First-principles data

| formula | space group | case | functional | volume [Å³/atom] |
|---|---|---|---|---|
| In2Sc2P3F3 | C2, monoclinic | ε_[010] = +1.5%, uniaxial | r²SCAN | 20.4 |
| Ba2GaVO6 | Fm-3m | - | HSE06 | 12.2 |